Computed values

Compound, Space group, Method, ΔHf [eV atom⁻¹]
Fe2O8W3, No. 9, r2SCAN+U, -1.81